Computed values

* Ba4Bi2Se in I-42d: QSGW with the vertex vertex-corrected QSGW band gap 1.70 eV, E$_g$^dir (QSGW + vertex) 1.70 eV
* MgPt$_5$Ag$_2$ in P2/m: DFT-r2SCAN enthalpy of formation -0.31 eV atom⁻¹
* AgTa$_3$Se$_6$ in Cmc2$_1$: DFT-r2SCAN bulk modulus B 52 GPa
* Sr$_2$BiGaS$_5$ in Pnma, (011) facet: r2SCAN+rVV10 E$_{surf}$ 0.41 J m⁻²
* CdAu$_2$O$_4$ in I4$_1$/a: DFT-r2SCAN mean atomic volume 12.7 Å³/atom
* cubic pyrochlore yttrium digermanate, (110) facet: DFT-r2SCAN E$_{surf}$ 1.33 J m⁻²
* Y$_3$BiO$_7$ in Cmcm: DFT-HSE06 enthalpy of formation -2.81 eV atom⁻¹
* ZnBeF4 in I41/amd: DFT-r2SCAN computed band gap 6.50 eV
* HgZn$_2$Te$_3$ in Imm2: DFT-HSE06 computed band gap 1.38 eV
* LiAl$_3$As$_2$S$_2$ in Pmc2$_1$: r2SCAN+rVV10 modulus of rigidity (G) 30 GPa, modulus of elasticity in tension 78 GPa
* ytterbium trialuminide (YbAl$_3$) in P6$_3$/mmc: DFT-r2SCAN mean atomic volume 18.7 Å³/atom
* RbCuO in I4/mmm: DFT-r2SCAN crystallographic density D$_x$ 4.19 g cm⁻³, energy relative to competing phases -56 meV/atom, E$_{coh}$ per atom 3.55 eV atom⁻¹
* YbSiO$_3$ in C2/c: DFT-HSE06 computed smallest direct gap 1.63 eV
* CaPoO$_3$ in Pnma: DFT-r2SCAN crystallographic density D$_x$ 6.54 g cm⁻³, energy relative to competing phases -27 meV/atom, E$_{coh}$ per atom 4.57 eV atom⁻¹
* ZrTiIn2 in I4/mmm: DFT-r2SCAN bulk modulus B 98 GPa
* Ag$_2$PbBeS$_4$ in I$\bar{4}$, (213) facet: r2SCAN+rVV10 (remark: may be polar) E$_{surf}$ 0.59 J m⁻²
* Al$_5$Si$_4$C$_4$N$_5$ in P3m1: r2SCAN+rVV10 crystallographic density D$_x$ 3.25 g cm⁻³, energy relative to competing phases 41 meV/atom, E$_{coh}$ per atom 6.19 eV atom⁻¹
* Cu$_6$MgO$_8$ in Fm$\bar{3}$m: DFT-r2SCAN bulk modulus B 148 GPa
* Sr$_4$MnTi$_3$O$_{12}$ in Im$\bar{3}$m, (411) facet: r2SCAN+U E$_{surf}$ 1.26 J m⁻²
* Tl$_6$La$_4$TiTa$_4$O$_{21}$ in P4/m: DFT-HSE06 computed smallest direct gap 3.07 eV
* Se$_{16}$O$_{31}$ in P1: r2SCAN+rVV10 crystallographic density D$_x$ 4.22 g cm⁻³, energy relative to competing phases 21 meV/atom, E$_{coh}$ per atom 3.52 eV atom⁻¹
* LaCeTiO$_5$ in P2$_1$/m: DFT-r2SCAN mean atomic volume 15.2 Å³/atom
* 2H delafossite YCuO$_2$: DFT-r2SCAN enthalpy of formation -2.60 eV atom⁻¹
* MgZrN2 in R-3m: r2SCAN, with the LDA for the positron bulk positron lifetime 134 ps